1. BaPbHf2O6 in Pmm2, no. 25, [001]–[010] shear strain: +6.75%: vdW-DF-cx (remark: doubtful) mh* (harmonic average over directions) 1.585 m₀
2. KH2I in P21/m: rev-vdW-DF2 mh* (harmonic average over directions) 1.445 m₀
3. pentaborane in I4mm, no. 107: r²SCAN+D3(BJ) (remark: doubtful) mh* (harmonic average over directions) 2.189 m₀
4. scandium oxybromide in C2/m, no. 12: LDA (remark: doubtful) mh* (harmonic average over directions) 1.240 m₀